1. CdCu2GeSe2S2 (space group Pmn2_1, orthorhombic): r2SCAN, of the electrons alone, at long wavelengths linear birefringence 0.212, index of refraction 3.040
2. InNbO3 (space group R-3): HSE06, of the electrons alone, at long wavelengths linear birefringence 0.095, index of refraction 2.137
3. Ca2HfO4 (space group Pbam): r2SCAN, of the electrons alone, at long wavelengths linear birefringence 0.081, index of refraction 1.934
4. melilite-type V2CoK2O7: HSE06, on the structure from r2SCAN+U, of the electrons alone, at long wavelengths linear birefringence 0.188, index of refraction 1.726
5. chrysoberyl (beryllium aluminate): r2SCAN, of the electrons alone, at long wavelengths linear birefringence 0.007, index of refraction 1.729 [measured: size of the birefringence 0.009 (chrysoberyl, single crystal, approximate), refractive index 1.75 (chrysoberyl, gemstone, birefringent)]
6. TaLi6KO6 (space group R-3m, rhombohedral): HSE06, of the electrons alone, at long wavelengths linear birefringence 0.027, index of refraction 1.757
7. K2Ti12O25 (space group P1): HSE06, of the electrons alone, at long wavelengths linear birefringence 0.198, index of refraction 2.108
8. monoclinic aluminum niobate (space group C2/m, monoclinic): HSE06, of the electrons alone, at long wavelengths linear birefringence 0.093, index of refraction 1.923
9. MgO (space group Pm-3m): PBE0, of the electrons alone, at long wavelengths linear birefringence 0.000, index of refraction 1.829 [measured: MgO (periclase, Fm-3m): refractive index 1.73 (single crystal, visible)]
10. MoY2O6 (space group C2/c, monoclinic): HSE06, of the electrons alone, at long wavelengths linear birefringence 0.068, index of refraction 2.014
11. Cu2SrO2 (space group I4_1/amd, tetragonal): r2SCAN, of the electrons alone, at long wavelengths linear birefringence 0.071, index of refraction 2.358
12. beta-gallium telluride: r2SCAN, of the electrons alone, at long wavelengths linear birefringence 0.441, index of refraction 2.884
13. scheelite-type scandium vanadate (space group I4_1/a, tetragonal): r2SCAN, of the electrons alone, at long wavelengths linear birefringence 0.166, index of refraction 2.352
14. Mg5Se4S (space group I-4m2, tetragonal): HSEsol, of the electrons alone, at long wavelengths linear birefringence 0.001, index of refraction 2.049
15. RaTi6O13 (space group P-1): r2SCANh, of the electrons alone, at long wavelengths linear birefringence 0.081, index of refraction 2.291
16. Ba3SeO6 (space group R-3): HSEsol, of the electrons alone, at long wavelengths linear birefringence 0.010, index of refraction 1.950
17. TiNaF4 (space group Pbcn, orthorhombic): HSE06, on the structure from r2SCAN+U, of the electrons alone, at long wavelengths linear birefringence 0.011, index of refraction 1.443
18. MgHg3Te4 (space group P-43m): r2SCAN, of the electrons alone, at long wavelengths linear birefringence 0.000, index of refraction 3.271
19. V2MnAg2O7 (space group P-42_1m, tetragonal): HSE06, on the structure from r2SCAN+U, of the electrons alone, at long wavelengths linear birefringence 0.115, index of refraction 1.910
20. CoMnV4O12 (space group C2): HSE06, on the structure from r2SCAN+U, of the electrons alone, at long wavelengths linear birefringence 0.046, index of refraction 2.026
21. AuSm3O6 (space group P-1, triclinic): HSE06, of the electrons alone, at long wavelengths linear birefringence 0.263, index of refraction 2.091
22. In2SiO5 (space group Pnnm, orthorhombic): PBE0, of the electrons alone, at long wavelengths linear birefringence 0.034, index of refraction 1.729
23. Ba(IO3)2 (barium iodate) (space group C2/c, monoclinic): r2SCANh, of the electrons alone, at long wavelengths linear birefringence 0.153, index of refraction 1.768
24. scheelite-type BaMoO4 (space group I41/a): r2SCAN+U, of the electrons alone, at long wavelengths linear birefringence 0.006, index of refraction 1.838
25. Zn2Fe3CrO8 (space group R-3m): HSE06, on the structure from r2SCAN+U, of the electrons alone, at long wavelengths linear birefringence 0.013, index of refraction 2.156
26. Sr2BaO3 (space group P-3m1, trigonal): PBE0, of the electrons alone, at long wavelengths linear birefringence 0.002, index of refraction 1.866
27. alpha-zinc orthovanadate: r2SCAN0, of the electrons alone, at long wavelengths linear birefringence 0.019, index of refraction 1.999
28. Hf2ZnO5 (space group Cmcm, orthorhombic): HSE06, of the electrons alone, at long wavelengths linear birefringence 0.039, index of refraction 1.908
29. VAl2O5 (space group Cmcm, orthorhombic): HSE06, on the structure from r2SCAN+U, of the electrons alone, at long wavelengths linear birefringence 0.115, index of refraction 1.979
30. SrLiN (space group P4_2/mmc, tetragonal): B3LYP, of the electrons alone, at long wavelengths linear birefringence 0.205, index of refraction 2.279
31. scheelite strontium tungstate (space group I4_1/a, tetragonal): HSE06, of the electrons alone, at long wavelengths linear birefringence 0.006, index of refraction 1.785 [measured: refractive index 1.8719 (at 589 nm, along c)]
32. ZnMgS2 (space group Pna2_1, orthorhombic): B3LYP, of the electrons alone, at long wavelengths linear birefringence 0.020, index of refraction 2.081